Simulation summary

We ran vdW-DF on a Mo substitutional on Nb (Mo_Nb) in ordered Ta₀.₅Nb₀.₅C (R-3m) (1 in 7) and found that its mean density of states in a window of roughly ±0.4 eV centred on EF is 0.341 states/eV per atom.